Calculated properties

At the DFT-r2SCAN level, cassiterite (tin dioxide) (under uniaxial strain of -3% in the [001] direction, other dimensions fixed) shows a strain energy E_s of 16.66 meV per atom and a uniaxial stress (tension positive) of -14.44 GPa.

At the DFT-HSE06 level, Cd5S4Se (space group Cm) (+4.5% uniaxial strain along [010]) shows a longest S–neighbour distance in the first coordination sphere of 2.579 Å and an average transverse strain of -1.627 %.

According to DFT-r2SCAN, NbZrTa₂Si₂ (space group I4mm, no. 107) has a formation energy per atom of -0.64 eV/atom.

At the DFT-HSE06 level, ordered Ba₀.₈Ca₀.₂Te (space group I4/mmm, no. 139) (under biaxial strain of +2.4% in the (110) plane) shows a computed minimum vertical band gap of 2.325 eV, a strain energy E_s of 10.91 meV per atom and a mean biaxial stress (tension positive) of 1.634 GPa.